Relaxed structures from a DFT study of the reaction O-H* + Ni(acac)2 → O-Ni(acac)* + Hacac (first ligand exchange) on α-cristobalite SiO2(101) with 4.9 single silanols per nm²

They can include metastable forms and reference structures, such as a clean host or a free molecule. Learned potentials proposed many of the starting structures, and made any amorphous part.

A slab (C5H22NiO66Si32, net moment 2 μB), relaxed in r2SCAN+rVV10 with the first 40 atoms held:
126
Lattice="12.8567 0 0 -2.0524 12.6918 0 0 0 27.5" pbc="T T F"
H 7.08 2.814 6
H 3.353 5.987 6
H -0.375 9.16 6
H 8.755 12.333 6
H 1.73 0.184 6.474
H 10.859 3.357 6.474
H 7.132 6.53 6.474
H 3.405 9.703 6.474
O 5.86 1.102 7.332
O 2.133 4.275 7.332
O 11.262 7.448 7.332
O 7.535 10.621 7.332
Si 6.589 2.542 7.355
Si 2.862 5.715 7.355
Si -0.866 8.888 7.355
Si 8.264 12.061 7.355
Si 2.254 0.295 7.843
O 9.267 0.518 7.773
Si 11.383 3.467 7.843
O 5.539 3.691 7.773
Si 7.656 6.64 7.843
O 1.812 6.864 7.773
Si 3.929 9.813 7.843
O 10.941 10.037 7.773
O 0 2.816 7.898
O 9.129 5.989 7.898
O 5.402 9.162 7.898
O 1.675 12.335 7.898
Si 5.232 0.017 8.345
O 2.383 1.84 8.29
Si 1.505 3.19 8.345
O 11.512 5.013 8.29
Si 10.634 6.363 8.345
O 7.785 8.186 8.29
Si 6.907 9.536 8.345
O 4.058 11.358 8.29
O 7.806 2.577 8.414
O 4.078 5.75 8.414
O 0.351 8.923 8.414
O 9.481 12.096 8.414
Si 9.106 1.721 8.849
Si 1.647 8.059 8.848
O 10.407 2.676 8.864
Si 5.378 4.896 8.856
O 6.681 5.849 8.862
O 2.951 9.015 8.863
Si 10.786 11.237 8.862
O -0.778 12.202 8.859
O 5.229 0.65 9.825
O 1.531 3.841 9.82
O 10.64 7.014 9.819
O 6.912 10.185 9.824
O 1.43 7.406 10.306
O 8.92 1.156 10.354
O 5.196 4.364 10.374
O 10.646 10.673 10.372
O 0.056 2.191 11.221
Si 0.83 3.613 11.247
O 9.113 5.407 11.229
Si 9.935 6.803 11.248
O 5.404 8.578 11.244
Si 4.535 0.456 11.268
Si 6.22 9.979 11.262
O 1.644 11.776 11.312
O -0.213 4.809 11.55
O 3.578 1.727 11.564
O 8.944 8.035 11.569
O 5.222 11.213 11.582
Si 1.875 7.693 11.838
Si 9.387 1.417 11.882
Si 5.628 4.606 11.918
Si 11.088 10.901 11.924
O 3.346 7.075 12.112
O 2.014 9.272 12.051
O 10.849 0.815 12.171
O 9.474 2.989 12.228
O 7.088 3.99 12.214
O 5.744 6.177 12.296
O -0.319 10.314 12.281
O -1.694 12.479 12.273
O 5.725 0.498 12.372
Si 12.405 1.169 12.379
O 1.966 3.649 12.403
Si 8.643 4.365 12.385
O 11.082 6.788 12.389
Si 4.864 7.531 12.362
O 7.371 9.989 12.4
Si 1.267 10.661 12.464
Si 3.311 2.809 12.736
Si -0.445 5.923 12.705
Si 8.713 9.14 12.735
Si 5.003 12.358 12.704
O 8.332 0.641 12.84
O 0.815 6.924 12.792
O 9.973 10.144 12.831
O 4.551 3.842 12.856
O -0.209 1.882 13.83
O 8.925 5.038 13.843
O 4.98 8.273 13.821
O 1.813 11.136 13.874
O 2.978 2.052 14.141
H 9.848 5.022 14.134
O -0.782 5.165 14.113
O 8.378 8.403 14.148
O 4.72 11.626 14.15
H 0.698 1.828 14.163
H -0.453 4.263 14.213
H 5.872 8.392 14.173
H 3.441 1.227 14.332
H 8.704 7.505 14.273
Ni 3.258 10.136 14.63
H 5.402 11.538 14.823
H 2.279 5.817 14.946
O 2.329 8.487 14.954
H 0.874 6.49 15.742
C 1.95 6.349 15.843
C 2.638 7.68 15.884
O 4.334 10.074 16.209
H 2.169 5.742 16.719
C 3.571 7.936 16.906
C 4.359 9.078 17.015
H 3.714 7.163 17.647
H 6.361 9.26 17.706
C 5.356 9.195 18.13
H 5.18 10.123 18.677
H 5.312 8.353 18.816

A slab (C5H22NiO66Si32, net moment 2 μB), relaxed in r2SCAN+rVV10 with the first 40 atoms held:
126
Lattice="12.8567 0 0 -2.0524 12.6918 0 0 0 27.5" pbc="T T F"
H 7.08 2.814 6
H 3.353 5.987 6
H -0.375 9.16 6
H 8.755 12.333 6
H 1.73 0.184 6.474
H 10.859 3.357 6.474
H 7.132 6.53 6.474
H 3.405 9.703 6.474
O 5.86 1.102 7.332
O 2.133 4.275 7.332
O 11.262 7.448 7.332
O 7.535 10.621 7.332
Si 6.589 2.542 7.355
Si 2.862 5.715 7.355
Si -0.866 8.888 7.355
Si 8.264 12.061 7.355
Si 2.254 0.295 7.843
O 9.267 0.518 7.773
Si 11.383 3.467 7.843
O 5.539 3.691 7.773
Si 7.656 6.64 7.843
O 1.812 6.864 7.773
Si 3.929 9.813 7.843
O 10.941 10.037 7.773
O 0 2.816 7.898
O 9.129 5.989 7.898
O 5.402 9.162 7.898
O 1.675 12.335 7.898
Si 5.232 0.017 8.345
O 2.383 1.84 8.29
Si 1.505 3.19 8.345
O 11.512 5.013 8.29
Si 10.634 6.363 8.345
O 7.785 8.186 8.29
Si 6.907 9.536 8.345
O 4.058 11.358 8.29
O 7.806 2.577 8.414
O 4.078 5.75 8.414
O 0.351 8.923 8.414
O 9.481 12.096 8.414
Si 5.374 4.888 8.849
Si 9.104 1.719 8.853
O 10.407 2.675 8.864
O 6.678 5.845 8.866
Si 1.651 8.067 8.853
O 2.956 9.018 8.863
Si 10.782 11.239 8.852
O -0.776 12.197 8.862
O 5.289 0.695 9.799
O 1.538 3.829 9.826
O 10.64 6.985 9.836
O 6.896 10.166 9.836
O 5.155 4.279 10.328
O 8.921 1.14 10.355
O 1.459 7.51 10.359
O 10.599 10.673 10.353
O 1.79 11.656 11.107
Si 4.584 0.397 11.211
O 0.047 2.186 11.225
Si 0.87 3.581 11.268
O 9.184 5.357 11.297
Si 9.989 6.764 11.295
O 5.493 8.503 11.31
Si 6.281 9.917 11.304
O 3.538 1.581 11.537
O -0.119 4.808 11.614
O 8.999 7.99 11.643
O 5.249 11.106 11.696
Si 9.406 1.362 11.885
Si 5.644 4.457 11.859
Si 1.945 7.727 11.89
Si -1.739 10.894 11.874
O 10.871 0.742 12.142
O 7.119 3.838 12.062
O 3.406 7.081 12.127
O -0.263 10.294 12.088
O 5.768 6.022 12.226
O -1.639 12.466 12.243
O 5.752 0.457 12.334
O 9.518 2.926 12.258
O 2.089 9.286 12.285
Si 1.284 10.705 12.342
Si 12.417 1.135 12.365
O 2.02 3.55 12.408
Si 8.637 4.278 12.38
O 11.162 6.755 12.411
Si 4.966 7.406 12.387
O 7.466 9.961 12.4
Si 3.338 2.663 12.726
Si 5.006 12.315 12.74
O 8.355 0.575 12.845
O 4.606 3.666 12.819
Si -0.353 5.926 12.762
Si 8.808 9.13 12.787
O 10.078 10.124 12.843
O 0.89 6.958 12.851
O 1.652 11.49 13.685
O -0.214 1.825 13.829
O 8.712 4.898 13.878
O 5.326 7.91 13.888
H 3.303 0.927 14.114
O 3.039 1.861 14.112
H 0.691 1.767 14.167
O -0.606 5.206 14.202
H 9.571 5.193 14.198
O 4.617 11.705 14.234
H -0.423 4.261 14.251
O 8.641 8.485 14.264
H 4.85 8.631 14.325
H 7.837 7.971 14.392
H 5.314 11.263 14.732
Ni 2.754 10.677 14.928
O 4.056 9.578 15.725
O 1.266 9.681 15.669
H 0.018 7.02 15.926
H 5.654 7.524 16.333
C 1.354 8.611 16.331
H -0.775 8.523 16.424
C 3.824 8.574 16.533
C 0.08 7.877 16.605
C 2.573 8.07 16.812
C 5.05 7.964 17.129
H 2.515 7.194 17.443
H 0.059 7.483 17.622
H 5.651 8.745 17.6
H 4.809 7.196 17.86
